Calculated properties

When aluminum replacing scandium (Al_Sc) in cubic Sc2O3 (space group Ia-3, No. 206) (Sc site type: 6 × O at mean 2.12 Å, spin polarization 0 μB at q = 0 and 1 μB at q = -1) is calculated with DD-r2SCAN, the acceptor level (0/-) above Ev is 6.17 eV and the acceptor level (0/-) below Ec is 0.55 eV.